Computed values

the reaction Sc(Me-amd)3(g) + SiH3Cl(g) → ScSi(s) + 3 C2H4(g) + 6 HCN(g) + 11/2 H2(g) + HCl(g), Me-amd: N,N'-dimethylacetamidinate by RPBE//rev-vdW-DF2 (remark: this method missed its lab check, putting depositions too far uphill) -> ΔE_elec of reaction 12.62 eV, reaction free energy at 200 °C with each gas at 1 bar 1.81 eV, reaction free energy at 300 °C with each gas at 1 bar -0.09 eV, reaction free energy at 400 °C with each gas at 1 bar -1.99 eV
reaction Pt(CH3)2(cod)(g) + 2 HCHO(g) → Pt(s) + 5 C2H2(g) + 2 CO(g) + 6 H2(g), cod: 1,5-cyclooctadiene by RPBE//rev-vdW-DF2 (remark: this method missed its lab check, putting depositions too far uphill) -> ΔE_elec of reaction 12.13 eV, reaction free energy at 200 °C with each gas at 1 bar 3.58 eV, reaction free energy at 300 °C with each gas at 1 bar 2.13 eV, reaction free energy at 400 °C with each gas at 1 bar 0.66 eV
reaction Ti(C6H6)2(g) + 3 AlH3(N(CH3)3)(g) → Al3Ti(s) + C6H6(g) + 3 N(CH3)3(g) + CH3CH2CH3(g) + 5/4 C2H4(g) + 1/2 CH4(g) by RPBE//rev-vdW-DF2 (remark: this method missed its lab check, putting depositions too far uphill) -> ΔE_elec of reaction -4.99 eV, reaction free energy at 200 °C with each gas at 1 bar -6.24 eV, reaction free energy at 300 °C with each gas at 1 bar -6.62 eV, reaction free energy at 400 °C with each gas at 1 bar -6.99 eV
reaction Zr(N(CH3)2)4(g) + Si2H6(g) → ZrSi2(s) + 4 CH3NCH2(g) + 5 H2(g) by r2SCAN+rVV10//rev-vdW-DF2 (remark: this method missed its lab check, putting depositions too far uphill) -> ΔE_elec of reaction 4.65 eV, reaction free energy at 200 °C with each gas at 1 bar -0.30 eV, reaction free energy at 300 °C with each gas at 1 bar -1.17 eV, reaction free energy at 400 °C with each gas at 1 bar -2.04 eV
the reaction 3 Hf(N(CH3)2)4(g) + SiCl4(g) → Hf2Si(s) + HfCl4(g) + 12 CH3NCH2(g) + 6 H2(g) by rev-vdW-DF2 (remark: this method missed its lab check, putting depositions too far uphill) -> ΔE_elec of reaction 15.28 eV, reaction free energy at 200 °C with each gas at 1 bar 3.12 eV, reaction free energy at 300 °C with each gas at 1 bar 1.01 eV, reaction free energy at 400 °C with each gas at 1 bar -1.11 eV
reaction Ir(hfac)(CO)2(g) + CH3CH2I(g) + 3/2 H2(g) → Ir(s) + 2 CF3CHO(g) + C2H2(g) + 2 CO(g) + CH4(g) + HI(g), hfac: hexafluoroacetylacetonate by rev-vdW-DF2 (remark: this method missed its lab check, putting depositions too far uphill) -> ΔE_elec of reaction 4.21 eV, reaction free energy at 200 °C with each gas at 1 bar 1.10 eV, reaction free energy at 300 °C with each gas at 1 bar 0.50 eV, reaction free energy at 400 °C with each gas at 1 bar -0.09 eV
reaction Co(Me-amd)2(g) → Co(s) + C2H4(g) + C2H2(g) + 4 HCN(g) + 4 H2(g), Me-amd: N,N'-dimethylacetamidinate by rev-vdW-DF2 (remark: this method missed its lab check, putting depositions too far uphill) -> ΔE_elec of reaction 9.06 eV, reaction free energy at 200 °C with each gas at 1 bar 1.76 eV, reaction free energy at 300 °C with each gas at 1 bar 0.51 eV, reaction free energy at 400 °C with each gas at 1 bar -0.75 eV
the reaction WO2Cl2(g) + 3/11 chd(g) → W(s) + 3/11 CO2(g) + 15/11 CO(g) + 2 HCl(g) + 1/11 H2O(g), chd: 1,3-cyclohexadiene by r2SCAN+rVV10//rev-vdW-DF2 (remark: this method missed its lab check, putting depositions too far uphill) -> ΔE_elec of reaction 3.36 eV, reaction free energy at 200 °C with each gas at 1 bar 1.49 eV, reaction free energy at 300 °C with each gas at 1 bar 1.15 eV, reaction free energy at 400 °C with each gas at 1 bar 0.81 eV